Calculated properties

## Al9Pd2Ca3 (space group Immm)
DFT (r2SCAN) results
absorption of a small sphere in water (400 to 700 nm): 15 μm²/μm³
absorption of a small sphere in water (700 to 1350 nm): 4.4 μm²/μm³

## TaTi2Ge (space group P4/mmm)
DFT (r2SCAN) results
absorption of a small sphere in water (400 to 700 nm): 12 μm²/μm³
absorption of a small sphere in water (700 to 1350 nm): 4.7 μm²/μm³

## Al4W3 (space group I4/mmm)
DFT (r2SCAN) results
absorption of a small sphere in water (400 to 700 nm): 8.4 μm²/μm³
absorption of a small sphere in water (700 to 1350 nm): 7.0 μm²/μm³

## Sc2Fe2In (space group C2/m)
DFT (r2SCAN) results
absorption of a small sphere in water (400 to 700 nm): 15 μm²/μm³
absorption of a small sphere in water (700 to 1350 nm): 5.2 μm²/μm³

## InRh2Ti2 (space group P4/mbm)
DFT (r2SCAN) results
absorption of a small sphere in water (400 to 700 nm): 11 μm²/μm³
absorption of a small sphere in water (700 to 1350 nm): 4.3 μm²/μm³

## Mg6GaSi2 (space group Immm)
DFT (r2SCAN) results
absorption of a small sphere in water (400 to 700 nm): 10 μm²/μm³
absorption of a small sphere in water (700 to 1350 nm): 3.6 μm²/μm³

## Ga3CuSr (space group I4mm)
DFT (r2SCAN) results
absorption of a small sphere in water (400 to 700 nm): 18 μm²/μm³
absorption of a small sphere in water (700 to 1350 nm): 5.3 μm²/μm³

## TiCu6GeSe8 (space group F-43m)
DFT (r2SCAN) results
absorption of a small sphere in water (400 to 700 nm): 18 μm²/μm³
absorption of a small sphere in water (700 to 1350 nm): 9.8 μm²/μm³

## IrRh (space group I41/amd)
DFT (r2SCAN) results
absorption of a small sphere in water (400 to 700 nm): 6.4 μm²/μm³
absorption of a small sphere in water (700 to 1350 nm): 1.6 μm²/μm³

## ZrBiSr2O6 (space group P21/c)
DFT (r2SCAN) results
absorption of a small sphere in water (400 to 700 nm): 9.4 μm²/μm³
absorption of a small sphere in water (700 to 1350 nm): 1.8 μm²/μm³

## SrPdSn (space group Pnma)
DFT (r2SCAN) results
absorption of a small sphere in water (400 to 700 nm): 23 μm²/μm³
absorption of a small sphere in water (700 to 1350 nm): 7.2 μm²/μm³

## Cu4PdY (space group P-6m2)
DFT (r2SCAN) results
absorption of a small sphere in water (400 to 700 nm): 23 μm²/μm³
absorption of a small sphere in water (700 to 1350 nm): 4.8 μm²/μm³

## Al8ZnNi6 (space group R-3)
DFT (r2SCAN) results
absorption of a small sphere in water (400 to 700 nm): 18 μm²/μm³
absorption of a small sphere in water (700 to 1350 nm): 8.1 μm²/μm³

## Sn3Ni2Y2 (space group Cmcm)
DFT (r2SCAN) results
absorption of a small sphere in water (400 to 700 nm): 14 μm²/μm³
absorption of a small sphere in water (700 to 1350 nm): 5.2 μm²/μm³

## BaPd2In5 (space group Immm)
DFT (r2SCAN) results
absorption of a small sphere in water (400 to 700 nm): 20 μm²/μm³
absorption of a small sphere in water (700 to 1350 nm): 3.7 μm²/μm³

## CuRh5Sc4 (space group P4/mmm)
DFT (r2SCAN) results
absorption of a small sphere in water (400 to 700 nm): 19 μm²/μm³
absorption of a small sphere in water (700 to 1350 nm): 5.6 μm²/μm³